DFT results

## zinc blende gallium monoarsenide [F$\bar{4}$3m], Na$_{i}$, defect charge of +1
r²SCAN results
d_Na–Ga (4 nearest Ga): 2.64 Å
longitudinal force constant Φ$_L$(Na–Ga) for the 4 Ga atoms nearest to Na: 3.0 eV/Å²
d_Na–As (6 nearest As): 2.86 Å
longitudinal force constant Φ$_L$(Na–As) for the 6 As atoms nearest to Na: 1.6 eV/Å²